| formula | symmetry | case | method | result |
|---|---|---|---|---|
| Ag4 La3 O4 S4 Sb1 | I4mm | - | DFT (r2SCAN) | theoretical density 6.576 g/cc; average nearest-neighbor distance 2.450 Å; a 5.667 Å; c-axis lattice parameter 18.27 Å; mean bond length between the La site and its 4 nearest neighbours 2.423 Å |
| LiAuCl2 | R-3m | - | hybrid DFT (HSE06) | theoretical density 5.064 g/cc; average nearest-neighbor distance 2.354 Å; a 3.794 Å; c-axis lattice parameter 21.68 Å; first-shell ⟨d⟩ at the Cl site 2.285 Å |
| Li1 Na2 Sb1 Se4 | I-4 | - | hybrid DFT (HSE06) | theoretical density 3.631 g/cc; average nearest-neighbor distance 2.631 Å; a 7.102 Å; mean bond length between the Sb site and its 4 nearest neighbours 2.480 Å |
| Fe5 Pd1 Pt6 | Cmmm | alternating spin-up and spin-down (100) planes | DFT-PBEsol | theoretical density 15.78 g/cc; average nearest-neighbor distance 2.621 Å |
| Au2 Ce1 Sn2 | I4/mmm | - | DFT-PBEsol | theoretical density 10.89 g/cc; average nearest-neighbor distance 2.866 Å; a 4.614 Å; c-axis lattice parameter 11.05 Å; mean bond length between the Sn site and its 5 nearest neighbours 2.703 Å |
| Al2 Co1 O8 Se1 | Cmmm | - | hybrid DFT (HSE06) | theoretical density 5.012 g/cc; average nearest-neighbor distance 1.796 Å; a 5.972 Å; b-axis lattice constant 6.315 Å; c-axis lattice parameter 5.620 Å; mean bond length between the Se site and its 6 nearest neighbours 1.786 Å |
| Ge1 P1 Zr3 | Cmcm | - | DFT (r2SCAN) | theoretical density 6.236 g/cc; average nearest-neighbor distance 2.562 Å; a 3.740 Å; b-axis lattice constant 11.46 Å; c-axis lattice parameter 9.376 Å; mean bond length between the P site and its 6 nearest neighbours 2.530 Å |
| Cu1 Ga4 Zn5 | R-3m | - | DFT (r2SCAN) | theoretical density 7.292 g/cc; average nearest-neighbor distance 2.690 Å; a 2.749 Å; c-axis lattice parameter 69.88 Å; mean bond length between the Cu site and its 12 nearest neighbours 2.651 Å |
| Al6 As5 In1 P2 | Imm2 | - | DFT (r2SCAN) | theoretical density 3.699 g/cc; average nearest-neighbor distance 2.443 Å; a 4.011 Å; b-axis lattice constant 4.018 Å; c-axis lattice parameter 39.73 Å; mean bond length between the In site and its 4 nearest neighbours 2.567 Å |
| GaAlNi2Ir2Ca4 | C2, #5 | - | DFT-PBEsol | theoretical density 6.511 g/cc; average nearest-neighbor distance 2.662 Å; a 9.731 Å; b-axis lattice constant 5.437 Å; c-axis lattice parameter 8.029 Å; interaxial angle β in the conventional cell 114.3 deg |
| La3Hg2Sn4 | C2/m | - | DFT (r2SCAN) | theoretical density 8.050 g/cc; average nearest-neighbor distance 2.960 Å; a 12.38 Å; b-axis lattice constant 4.678 Å; c-axis lattice parameter 9.379 Å; interaxial angle β in the conventional cell 100.9 deg |
| PbHg2Se2Te | Immm | - | DFT (r2SCAN) | theoretical density 8.971 g/cc; average nearest-neighbor distance 2.858 Å; a 4.149 Å; b-axis lattice constant 6.427 Å; c-axis lattice parameter 12.41 Å; mean bond length between the Hg site and its 6 nearest neighbours 2.999 Å |
| CdBiP | C2 | - | DFT (r2SCAN) | theoretical density 6.942 g/cc; average nearest-neighbor distance 2.505 Å; a 4.824 Å; b-axis lattice constant 11.76 Å; c-axis lattice parameter 6.360 Å; interaxial angle β in the conventional cell 110.9 deg |
| In1 Ni1 Pd2 | P4/mmm | - | DFT (r2SCAN) | theoretical density 10.70 g/cc; average nearest-neighbor distance 2.744 Å; a 3.992 Å; c-axis lattice parameter 3.765 Å; mean bond length between the Ni site and its 12 nearest neighbours 2.770 Å |
| Fe1 Pt2 Rh1 | I-4m2 | - | DFT-PBEsol | theoretical density 16.41 g/cc; average nearest-neighbor distance 2.694 Å; a 3.828 Å; c-axis lattice parameter 7.581 Å; mean bond length between the Pt site and its 12 nearest neighbours 2.698 Å |
| ordered Cd<sub>0.2</sub>Mg<sub>0.8</sub>O | I4/mmm | - | DFT (r2SCAN) | theoretical density 4.677 g/cc; average nearest-neighbor distance 2.079 Å; a 3.080 Å; c-axis lattice parameter 21.68 Å; mean bond length between the Mg site and its 6 nearest neighbours 2.159 Å |